Computed values

Task: estimate the r²SCAN on HSE06 geometries result for vanadium (V, which isn't a vacancy) on Si's site next to interstitial H in 4H-SiC in P63mc (4H polytype, charge -2, spin 1, on the quasi-cubic site of Si, about Cs symmetry, nucleus: Si with 4 C at 1.84 to 1.96 Å and 1 H at 1.86 Å, 2.97 Å from the atom with the most spin) (remark: the isotropic part lacks core polarization).
Answer: ²⁹Si Fermi contact term -15.9 MHz and axial component b of the ²⁹Si hyperfine tensor (A∥ = a + 2b) -0.68 MHz

Task: estimate the HSE result for a Zn_Si-Li_i pair in diamond cubic Si (charge 0, spin 1/2, about C1 symmetry, nucleus: Si with 4 Si at 2.36 to 2.37 Å, 5.91 Å from the atom with the most spin) (remark: probably depends on the cell's size; the isotropic part lacks core polarization).
Answer: ²⁹Si Fermi contact term -6.73 MHz and axial component b of the ²⁹Si hyperfine tensor (A∥ = a + 2b) -4.90 MHz

Q: What does HSE give for a Hf_Si-Si_N pair in beta-Si3N4 in P63/m (charge -2, spin 1/2, on the N site with 3 Si at a mean 1.74 Å, about C1 symmetry, nucleus: Si with 3 N at 1.75 to 1.87 Å and 1 Si at 2.46 Å, 2.46 Å from the atom with the most spin) (remark: the isotropic part lacks core polarization)?
A: The ²⁹Si Fermi contact term is 8.70 MHz and the axial component b of the ²⁹Si hyperfine tensor (A∥ = a + 2b) is -0.96 MHz.

Task: estimate the PBEsol on HSE06 geometries result for vanadium (V, which isn't a vacancy) on Si's site in Si2N2O in Cmc21 (charge -2, spin 3/2, about C1 symmetry, nucleus: Si with 1 O at 1.63 Å and 3 N at 1.63 to 1.75 Å, 3.06 Å from the atom with the most spin) (remark: the isotropic part lacks core polarization).
Answer: ²⁹Si Fermi contact term -13.4 MHz and axial component b of the ²⁹Si hyperfine tensor (A∥ = a + 2b) 0.54 MHz